{"formula": "Sc2Pd2Ga", "sg": "Immm, no. 71", "xc": "vdW-DF3-opt1", "remark": "doubtful: it includes the strain energy of another functional's geometry", "formation energy [eV atom⁻¹]": -0.84}
{"formula": "ordered MoS1.5Se0.5", "sg": "Pmc21, no. 26", "case": "atomically thin sheet, layer count 2", "xc": "HSE06+D3", "remark": "doubtful", "ionisation energy [eV]": 6.24}
{"formula": "HfCuSi2", "sg": "P4/nmm", "case": "(100) surface, 5.5 Å film", "xc": "r²SCAN", "theoretical E_g [eV]": 0.00}
{"formula": "ZrCu7Al5", "sg": "C2, no. 5", "case": "neutral Cu-on-Al antisite defect (next to 4 Al, 6 Cu and 2 Zr), 26 atoms/cell", "xc": "r²SCAN", "DOS within ~0.4 eV of E_F [states/eV per atom]": 0.339}
{"formula": "Ca3Mg3In2Ga", "sg": "P-62m, no. 189", "case": "(10-10) slab, film thickness 6.9 Å", "xc": "PBEsol", "theoretical E_g [eV]": 0.00}
{"formula": "Y3Fe2B2N3", "sg": "I4/mmm, no. 139", "case": "neutral vacant Fe site, 50-atom host supercell, chemical potentials taken from the elemental phases", "xc": "HSE06", "remark": "doubtful: it includes the strain energy of another functional's geometry", "formation energy E_f [eV]": 1.80}
{"formula": "Y2RhPd", "sg": "P4/mmm, no. 123", "case": "neutral vacant Y site, 32 atoms/cell", "xc": "r²SCAN", "average nearest-neighbor outward relaxation at the defect site [Å]": -0.014, "largest displacement magnitude among host-lattice atoms [Å]": 0.398}
{"formula": "PbGeTe6", "sg": "P4/mmm, no. 123", "xc": "r²SCAN", "DOS within ~0.4 eV of E_F [states/eV per atom]": 0.406, "PbTe3–GeTe3 mixing energy (P4/mmm endmembers as reference) [meV atom⁻¹]": 15.97}
{"formula": "ZnWN2", "sg": "P63/mmc, no. 194", "case": "(11-20) slab, film thickness 5.8 Å", "xc": "HSE06", "theoretical E_g [eV]": 0.64}
{"formula": "La2SnSe5", "sg": "Pbam, no. 55", "case": "(1 0 0) slab, film thickness 8.1 Å", "xc": "HSE06", "CBM depth below vacuum [eV]": 5.25}
{"formula": "InCoF6", "sg": "R-3", "case": "neutral Co-on-In antisite, 32-atom cell", "xc": "r²SCAN+rVV10", "remark": "doubtful: the cell's symmetry or starting geometry may have kept it from a lower structure", "DOS spin polarization near E_F [%]": -97.28}
{"formula": "Nb5Pd4As4", "case": "(110) film, about 7 Å thick, with Au for the outermost Pd", "xc": "optB88-vdW", "DOS within ~0.2 eV of E_F [states/eV per atom]": 0.673}